First-principles data

a CsCl-type NdZn(111)/orthorhombic AlInN2(100) [wurtzite (11-20)] Schottky contact, coincidence cell 2 was studied in r2SCAN+rVV10 with HSE06 band edges (remark: this method failed a lab check: a barrier's change between two metals on one substrate; 4f levels left out), where its φBn equals 0.822 eV and its φBp equals 1.69 eV.

a hexagonal Nd(0001)/trigonal SrMg2Bi2(0001) Schottky contact was studied in r2SCAN+rVV10 with HSE06 band edges (remark: this method failed a lab check: a barrier's change between two metals on one substrate; 4f levels left out), where its φBn equals 0.284 eV.

BAs(110) covered by Ir was studied in r2SCAN with HSE06 band edges (remark: this method failed a lab check: a barrier's change between two contacts on one III–V crystal; this method failed a lab check: a barrier's change between two nitrides or other such compounds on Si or Ge), where its φBn equals 1.38 eV and its φBp equals 0.385 eV.

a trigonal TiTe2(0001)/monoclinic LaNbO4(110) Schottky contact was studied in r2SCAN+rVV10 with HSE06 band edges (remark: this method failed a lab check: a barrier's change between two metals on one substrate), where its φBn equals 4.09 eV and its φBp equals 1.17 eV.

a hexagonal NbAu2(10-10)/tetragonal PtS(112) Schottky contact was studied in r2SCAN+rVV10 with HSE06 band edges (remark: this method failed a lab check: a barrier's change between two metals on one substrate), where its φBn equals 0.651 eV and its φBp equals 0.916 eV.

a bcc Na(110)/orthorhombic MgSiN2(010) Schottky contact was studied in r2SCAN+rVV10 with HSE06 band edges (remark: this method failed a lab check: a barrier's change between two metals on one substrate), where its φBn equals 2.46 eV and its φBp equals 3.13 eV.

a fcc Ag(100)/tetragonal Cu2ZnSnSe4(100) Schottky contact was studied in r2SCAN+rVV10 with HSE06 band edges (remark: this method failed a lab check: a barrier's change between two metals on one substrate), where its φBn equals 0.0772 eV and its φBp equals 0.686 eV.

a cubic Co2MnSi(110)/monoclinic PbTi3O7(100) Schottky contact, coincidence cell 2 was studied in r2SCAN+rVV10 with HSE06 band edges (remark: this method failed a lab check: a barrier's change between two metals on one substrate), where its φBn equals 1.18 eV and its φBp equals 2.10 eV.

Within r2SCAN+rVV10 with HSE06 band edges, a Ni(001) coating on wolframite-structured ZnWO4(010) is found to have a φBn of 0.579 eV.

a hexagonal Ta4AlC3(0001)/pyroxene-type BiGaO3(001) Schottky contact was studied in r2SCAN+rVV10 with HSE06 band edges (remark: this method failed a lab check: a barrier's change between two metals on one substrate), where its φBn equals 0.830 eV and its φBp equals 2.11 eV.

a cubic LaSe(100)/tetragonal Ba2PbO4(001) Schottky contact was studied in r2SCAN+rVV10 with HSE06 band edges (remark: this method failed a lab check: a barrier's change between two metals on one substrate), where its φBn equals -0.305 eV and its φBp equals 2.71 eV.

monolayer GaS on Co(0001) was studied in r2SCAN+rVV10 with HSE06 band edges (remark: this method failed a lab check: a barrier's change between two contacts, against spectra), where its φBn equals 0.635 eV and its φBp equals 2.64 eV.

C49-TiSi2 on Ga2AsSb(110) was studied in r2SCAN with HSE06 band edges (remark: this method failed a lab check: a barrier's change between two contacts on one III–V crystal; this method failed a lab check: a barrier's change between two nitrides or other such compounds on Si or Ge), where its φBn equals 0.163 eV and its φBp equals 0.249 eV.

Within r2SCAN+rVV10 with HSE06 band edges, I4/mcm CuAl2(110) on Fm-3m HfO2(111) (remark: this method failed a lab check: a barrier's change between two metals on one substrate) is found to have a φBn of 0.810 eV and a φBp of 4.62 eV.

Within r2SCAN+rVV10 with HSE06 band edges, the ML GeS/Ta(100) interface (remark: the sheet didn't stay whole; this method failed a lab check: a barrier's change between two contacts, against spectra) is found to have a φBn of 0.823 eV and a φBp of 1.58 eV.

Within r2SCAN+rVV10 with HSE06 band edges, a β′-NbRu(110)/hexagonal WSe2(0001) Schottky contact (remark: this method failed a lab check: a barrier's change between two metals on one substrate) is found to have a φBn of 0.558 eV and a φBp of 0.858 eV.

Fm-3m Cu(111) on P63mc ZnS(0001)A was studied in r2SCAN+rVV10 with HSE06 band edges (remark: this method failed a lab check: a barrier's change between two metals on one substrate), where its φBn equals 1.80 eV and its φBp equals 1.64 eV. Experimentally, Cu on ZnS has a Schottky barrier for electrons of 1.75 eV (300 K, n-type; average where reported values spread).

Within r2SCAN+rVV10 with HSE06 band edges, a hexagonal Mg(10-10)/rhombohedral GeTe(11-20) Schottky contact (remark: this method failed a lab check: a barrier's change between two metals on one substrate) is found to have a φBn of 0.477 eV.

Within r2SCAN with HSE06 band edges, Li on Ge(110) is found to have a φBn of 0.264 eV and a φBp of 0.389 eV.

the ML GaSe/Ru(0001) interface was studied in r2SCAN+rVV10 with HSE06 band edges (remark: this method failed a lab check: a barrier's change between two contacts, against spectra), where its φBn equals 0.904 eV and its φBp equals 2.08 eV.

the ML WSSe (S side down)/Co(10-10) interface was studied in r2SCAN+rVV10 with HSE06 band edges (remark: this method failed a lab check: a barrier's change between two contacts, against spectra), where its φBn equals 0.546 eV and its φBp equals 1.38 eV.

Within r2SCAN+rVV10 with HSE06 band edges, a rhombohedral Bi(0001)/cubic SrN2O6(110) Schottky contact (remark: this method failed a lab check: a barrier's change between two metals on one substrate) is found to have a φBn of 0.879 eV and a φBp of 4.90 eV.

Fm-3m HoAs(100) on I-42d ZnGeAs2(100) was studied in r2SCAN+rVV10 with HSE06 band edges (remark: this method failed a lab check: a barrier's change between two metals on one substrate; 4f levels left out), where its φBn equals 1.05 eV and its φBp equals -0.0295 eV.

InGaAs2(110) covered by Rh2Si was studied in r2SCAN with HSE06 band edges (remark: this method failed a lab check: a barrier's change between two contacts on one III–V crystal; this method failed a lab check: a barrier's change between two nitrides or other such compounds on Si or Ge), where its φBn equals -0.203 eV and its φBp equals 0.722 eV.

BaSi6 on SiGe(001) was studied in r2SCAN with HSE06 band edges, where its φBn equals 0.982 eV and its φBp equals 0.0521 eV.

a CaCu5-type YCo5(10-10)/rhombohedral CaPtF6(01-12) Schottky contact was studied in r2SCAN+rVV10 with HSE06 band edges (remark: this method failed a lab check: a barrier's change between two metals on one substrate), where its φBn equals 1.53 eV and its φBp equals 3.11 eV.

a β-WP2(111)/cubic BeS(110) Schottky contact was studied in r2SCAN+rVV10 with HSE06 band edges (remark: this method failed a lab check: a barrier's change between two metals on one substrate), where its φBn equals 1.52 eV and its φBp equals 2.56 eV.

a fluorite-type NiSi2(110)/orthorhombic AlGaN2(100) [wurtzite (11-20)] Schottky contact was studied in r2SCAN+rVV10 with HSE06 band edges (remark: this method failed a lab check: a barrier's change between two metals on one substrate), where its φBn equals 1.43 eV and its φBp equals 2.96 eV.

Within r2SCAN with HSE06 band edges, GaAs(001) covered by CoSi (remark: this method failed a lab check: a barrier's change between two contacts on one III–V crystal; this method failed a lab check: a barrier's change between two nitrides or other such compounds on Si or Ge) is found to have a φBn of 0.687 eV and a φBp of 0.539 eV.

a cubic Sc3InN(100)/orthorhombic Ba2ZnAs2(110) Schottky contact, coincidence cell 2 was studied in r2SCAN+rVV10 with HSE06 band edges (remark: this method failed a lab check: a barrier's change between two metals on one substrate), where its φBn equals 0.0432 eV and its φBp equals 1.07 eV.

a hexagonal NiSb(10-11)/cubic SiC2N4(110) Schottky contact was studied in r2SCAN+rVV10 with HSE06 band edges (remark: this method failed a lab check: a barrier's change between two metals on one substrate), where its φBn equals 3.36 eV and its φBp equals 2.20 eV.

Within r2SCAN+rVV10 with HSE06 band edges, an antifluorite Ir2P(111)/orthorhombic RuGa2(001) Schottky contact (remark: this method failed a lab check: a barrier's change between two metals on one substrate) is found to have a φBn of 0.861 eV and a φBp of -0.272 eV.